At the HSE06 on r2SCAN geometries level, an O atom (bonded to 2 In, 1 Ga and 1 Zn; 3.11 Å from the defect) at an O vacancy holding one H (charge +1; as H on metal; the missing O was bonded to 1 In and 3 Ga; nearest metals Ga at 2.0 Å, Ga at 2.3 Å, Ga at 2.4 Å, In at 2.5 Å and Ga at 3.7 Å) in amorphous InGaZnO4 (remark: such values missed their lab check; a learned potential made the glass) shows a ¹⁷O quadrupole coupling C_Q (eQV_zz/h) of 2.93 MHz.